Task: estimate the r²SCAN result for an O atom (bonded to 2 In and 1 Ga; 2.64 Å from the defect) at interstitial H (charge -1; as a hydroxyl; nearest metals Ga at 2.4 Å, In at 2.6 Å, In at 2.7 Å, Ga at 2.7 Å and Ga at 2.9 Å) in low-density a-InGaZnO4 (ρ = 5.53 g/cm³) (remark: not checked against measurements; a learned potential made the glass; metals trap two of the electrons, and in HSE06 such forms are almost never as stable as charge +1; without the cell's charged background, about 0.2 eV higher per unit of positive charge; with the core hole its sign may differ).
Answer: initial-state O 1s binding-energy shift (relative to its element's mean in the defect-free film) -0.42 eV and initial-state O 1s binding-energy shift (relative to the same atom without the defect) -0.10 eV